a-InGaZnO4 (cooling rate 3 K/ps), Zn atom (bonded to 5 O; 3.17 Å from the defect) at an O vacancy (charge +2; the missing O was bonded to 2 In, 1 Ga and 1 Zn; nearest metals Zn at 2.0 Å, In at 2.4 Å, Ga at 2.6 Å, In at 2.8 Å and Zn at 3.2 Å) by HSE06 on r²SCAN geometries (remark: such values missed their lab check; a learned potential made the glass) → quadrupole coupling C_Q of ⁶⁷Zn -19.8 MHz